First-principles data

amorphous In-Ga-Zn-O (In:Ga:Zn = 1:2:1), O atom (bonded to 2 Ga and 1 Zn; to 1 In and 2 Ga without the defect; 2.58 Å from the defect) at an O vacancy (charge +2; the missing O was bonded to 2 Ga and 1 Zn; nearest metals Zn at 2.2 Å, Ga at 2.3 Å, Ga at 2.6 Å, Zn at 3.3 Å and Zn at 3.5 Å) by DFT-r2SCAN (remark: such values missed their lab check; a learned potential made the glass) => quadrupole coupling C_Q of ¹⁷O 4.53 MHz, field-gradient asymmetry η 0.67
amorphous InGaZnO4, O atom (bonded to 2 In and 1 Ga; to 3 In and 1 Ga without the defect; 1.97 Å from the defect) at interstitial H (charge -1; as a hydroxyl; nearest metals Zn at 2.4 Å, Ga at 2.4 Å, Zn at 2.5 Å, In at 2.7 Å and In at 2.8 Å) by DFT-r2SCAN (remark: such values missed their lab check; a learned potential made the glass; metals trap two of the electrons, and in HSE06 such forms are almost never as stable as charge +1; the sign means little, as η is near 1) => quadrupole coupling C_Q of ¹⁷O -3.56 MHz, field-gradient asymmetry η 0.95
amorphous In-Ga-Zn-O (In:Ga:Zn = 1:1:4), O atom (bonded to 2 In, 1 Ga and 1 Zn; 3.18 Å from the defect) at an O vacancy (charge 0; the missing O was bonded to 1 Ga and 3 Zn; nearest metals Zn at 1.5 Å, Ga at 1.6 Å, Zn at 2.2 Å, Zn at 2.6 Å and Zn at 2.8 Å) by DFT-r2SCAN (remark: such values missed their lab check; a learned potential made the glass; includes a lasting rearrangement of the glass) => quadrupole coupling C_Q of ¹⁷O -1.56 MHz, field-gradient asymmetry η 0.49
amorphous In-Ga-Zn-O (In:Ga:Zn = 2:2:1), O atom (bonded to 2 In and 1 Ga at 1.88 to 2.18 Å), quenched structure 3, no defects by DFT-r2SCAN (remark: such values missed their lab check; a learned potential made the glass) => quadrupole coupling C_Q of ¹⁷O 4.36 MHz, field-gradient asymmetry η 0.02
amorphous In-Ga-Zn oxide (In:Ga:Zn = 1:3:6), O atom (bonded to 2 Ga and 1 Zn; 3.56 Å from the defect) at interstitial H (charge -1; as H on metal; nearest metals Ga at 1.6 Å, Zn at 1.9 Å, Zn at 2.6 Å, Ga at 2.7 Å and Ga at 3.1 Å) by LAK on r²SCAN geometries (remark: such values missed their lab check; a learned potential made the glass; usually not the lowest form at this charge) => quadrupole coupling C_Q of ¹⁷O 5.21 MHz
amorphous In-Zn mixed oxide with a molar In-to-Zn ratio of 1:1, O atom (bonded to 2 In and 2 Zn at 1.91 to 2.20 Å), quenched structure 1, no defects by HSE06 on r²SCAN geometries (remark: such values missed their lab check; a learned potential made the glass) => quadrupole coupling C_Q of ¹⁷O -2.43 MHz
amorphous In-Ga-Zn-O (In:Ga:Zn = 2:1:1), O atom (bonded to 2 In and 1 Ga at 1.84 to 2.18 Å), quenched structure 6, no defects by DFT-r2SCAN (remark: such values missed their lab check; a learned potential made the glass) => quadrupole coupling C_Q of ¹⁷O 5.44 MHz, field-gradient asymmetry η 0.52
amorphous In-Ga-Zn-O (In:Ga:Zn = 1:1:2), O atom (bonded to 3 In and 1 Zn; 3.89 Å from the defect) at interstitial H (charge +1; as a hydroxyl; nearest metals Zn at 2.5 Å, Zn at 2.6 Å, In at 2.7 Å, In at 2.8 Å and Ga at 2.9 Å) by DFT-r2SCAN (remark: such values missed their lab check; a learned potential made the glass; includes a lasting rearrangement of the glass) => quadrupole coupling C_Q of ¹⁷O -2.94 MHz, field-gradient asymmetry η 0.41
amorphous In-Ga-Zn-O (In:Ga:Zn = 1:3:2), O atom (bonded to 2 Ga and 1 Zn; 3.10 Å from the defect) at an O vacancy holding one H (charge +1; as H on metal; the missing O was bonded to 2 Ga and 1 Zn; nearest metals Ga at 2.0 Å, Ga at 2.0 Å, Zn at 2.9 Å, Ga at 3.2 Å and Ga at 3.3 Å) by DFT-r2SCAN (remark: such values missed their lab check; a learned potential made the glass) => quadrupole coupling C_Q of ¹⁷O 5.36 MHz, field-gradient asymmetry η 0.63
amorphous In-Ga-Zn-O (In:Ga:Zn = 4:1:1), O atom (bonded to 4 In; 3.58 Å from the defect) at an O vacancy holding one H (charge -1; as H on metal; the missing O was bonded to 2 In, 1 Ga and 1 Zn; nearest metals Zn at 1.8 Å, In at 1.8 Å, Zn at 2.5 Å, In at 2.7 Å and In at 3.5 Å) by HSE06 on r²SCAN geometries (remark: such values missed their lab check; a learned potential made the glass; it may ionize in a larger cell; metals trap two of the electrons, and in HSE06 such forms are almost never as stable as charge +1) => quadrupole coupling C_Q of ¹⁷O 2.47 MHz
amorphous In-Ga mixed oxide with a molar In-to-Ga ratio of 3:1, O atom (bonded to 4 In; 3.32 Å from the defect) at interstitial H (charge +1; as a hydroxyl; nearest metals In at 2.5 Å, In at 2.6 Å, In at 2.8 Å, In at 2.9 Å and In at 2.9 Å) by LAK on r²SCAN geometries (remark: such values missed their lab check; a learned potential made the glass; the sign means little, as η is near 1) => quadrupole coupling C_Q of ¹⁷O 1.71 MHz
amorphous In-Zn oxide (In:Zn = 1:2), O atom (bonded to 3 In; to 3 In and 1 Zn without the defect; 3.07 Å from the defect) at an O vacancy (charge +2; the missing O was bonded to 1 In and 3 Zn; nearest metals Zn at 2.0 Å, Zn at 2.2 Å, In at 2.4 Å, Zn at 2.7 Å and Zn at 3.3 Å) by DFT-r2SCAN (remark: such values missed their lab check; a learned potential made the glass; includes a lasting rearrangement of the glass) => quadrupole coupling C_Q of ¹⁷O 2.19 MHz, field-gradient asymmetry η 0.19
amorphous In-Zn mixed oxide with a molar In-to-Zn ratio of 5:1, O atom (bonded to 4 In at 2.15 to 2.33 Å), quenched structure 1, no defects by HSE06 on r²SCAN geometries (remark: such values missed their lab check; a learned potential made the glass) => quadrupole coupling C_Q of ¹⁷O -2.70 MHz
amorphous In-Ga-Zn-O (In:Ga:Zn = 2:1:2), O atom (bonded to 1 Ga and 2 Zn; 2.77 Å from the defect) at an O vacancy (charge +2; the missing O was bonded to 2 In and 1 Zn; nearest metals In at 2.1 Å, In at 2.4 Å, Zn at 2.7 Å, Ga at 3.1 Å and Zn at 3.4 Å) by DFT-r2SCAN (remark: such values missed their lab check; a learned potential made the glass) => quadrupole coupling C_Q of ¹⁷O 4.66 MHz, field-gradient asymmetry η 0.26
amorphous Ga2O3, O atom (bonded to 3 Ga at 1.81 to 1.88 Å), quenched structure 1, no defects by DFT-r2SCAN (remark: such values missed their lab check; a learned potential made the glass) => quadrupole coupling C_Q of ¹⁷O 5.07 MHz, field-gradient asymmetry η 0.46
amorphous In-Ga mixed oxide with a molar In-to-Ga ratio of 1:5, O atom (of a hydroxyl; neighbours Ga at 1.98 Å (which has 5 O), In at 2.29 Å (5 O), In at 2.57 Å (4 O); H at 0.976 Å; 0.98 Å from the defect) at interstitial H (charge -1; as a hydroxyl; nearest metals Ga at 2.6 Å, Ga at 2.6 Å, In at 2.8 Å, Ga at 3.1 Å and Ga at 3.1 Å) by LAK on r²SCAN geometries (remark: such values missed their lab check; a learned potential made the glass; metals trap two of the electrons, and in HSE06 such forms are almost never as stable as charge +1) => quadrupole coupling C_Q of ¹⁷O -5.87 MHz, field-gradient asymmetry η 0.59
amorphous In-Zn mixed oxide with a molar In-to-Zn ratio of 1:3, O atom (bonded to 2 In and 2 Zn; 2.80 Å from the defect) at an O vacancy holding one H (charge -1; as H on metal; the missing O was bonded to 1 In and 3 Zn; nearest metals Zn at 1.5 Å, Zn at 2.0 Å, Zn at 2.1 Å, In at 2.1 Å and In at 3.5 Å) by LAK on r²SCAN geometries (remark: such values missed their lab check; a learned potential made the glass; it may ionize in a larger cell; metals trap two of the electrons, and in HSE06 such forms are almost never as stable as charge +1) => quadrupole coupling C_Q of ¹⁷O 3.79 MHz
amorphous In-Ga mixed oxide with a molar In-to-Ga ratio of 1:1, O atom (bonded to 2 In and 1 Ga; 2.92 Å from the defect) at interstitial H (charge -1; as H on metal; nearest metals In at 1.8 Å, Ga at 2.3 Å, Ga at 2.9 Å, In at 3.0 Å and Ga at 3.2 Å) by LAK on r²SCAN geometries (remark: such values missed their lab check; a learned potential made the glass; usually not the lowest form at this charge) => quadrupole coupling C_Q of ¹⁷O 4.47 MHz
amorphous Ga-Zn oxide (Ga:Zn = 1:2), O atom (bonded to 2 Ga and 2 Zn; 3.01 Å from the defect) at an O vacancy holding two H (charge +2; as one H on metal and a hydroxyl; the missing O was bonded to 2 Ga and 1 Zn; nearest metals Ga at 1.8 Å, Ga at 1.9 Å, Zn at 2.3 Å, Zn at 2.7 Å and Zn at 3.6 Å) by DFT-r2SCAN (remark: such values missed their lab check; a learned potential made the glass) => quadrupole coupling C_Q of ¹⁷O 2.65 MHz, field-gradient asymmetry η 0.64
amorphous Ga-Zn oxide (Ga:Zn = 2:1), O atom (bonded to 3 Ga; 2.69 Å from the defect) at an O vacancy (charge +2; the missing O was bonded to 2 Ga and 1 Zn; nearest metals Zn at 2.6 Å, Ga at 2.9 Å, Ga at 3.0 Å, Ga at 3.1 Å and Ga at 3.2 Å) by LAK on r²SCAN geometries (remark: such values missed their lab check; a learned potential made the glass) => quadrupole coupling C_Q of ¹⁷O 5.25 MHz